Simulation summary

KYS2 in R-3m by r2SCAN+rVV10 → mean Bader basin volume (K) 20.6 Å³, mean Bader basin volume (Y) 14.5 Å³, mean Bader basin volume (S) 33.4 Å³
Pt3ZnSi5 in C2/c by HSE06 hybrid DFT → computed band gap 0.00 eV